Computed values

Within r²SCAN+rVV10, the etch step (*Si)(*SiH)2SiCl + Cl2(g) → (*SiH)2SiCl2 + *SiCl (Cl2 breaking the Si-Si back bond) on (110) surface of silicon with every outermost atom terminated by a single hydrogen atom (simulation box with 1.25 nm² in-plane area) is found to have a ΔE$_{ZPE}$ for forming the product from the separated reactants of 0.05 eV.